DFT results

According to RPBE on rescaled r2SCAN geometries, a freestanding 1.78 nm (111) film of Ir (Fm-3m, cubic) (8 atomic layers) has a density of states at the Fermi level of 1.05 states/(eV atom).